First-principles data

[ωB97X-D3(BJ)] gaseous c-C4F7⁻, singlet, anion of: heptafluorocyclobutyl radical: shortest C-F bond length = 1.367 Å, longest C-F bond length = 1.411 Å, shortest C-C bond length = 1.417 Å, longest C-C bond length = 1.535 Å